DFT results

compound  case  functional  remark  binding energy offset of the zinc 2p3/2 photoemission peak from the substrate's own peak [eV]
hydroxylated wurtzite ZnO(0001), with 5.6 bridging OH per nm²  surface Zn atom (bonded to 4 O; 1.3 Å below the adsorbate-free surface's top heavy atom; one of 2 alike) beside intact adsorbed AlCl3, coverage 0.92 per nm²  PBEsol ΔSCF on r2SCAN+rVV10 geometries  its lab check passed, but had no case like this; the slab has an unscreened polarization field; partly dissociated, with a bond stretched by over 18%; the slab's own field lowers the top's lines by roughly 0.2 eV against the substrate's; at best metastable, as a reacted form is lower; a bond of the surface opens  0.54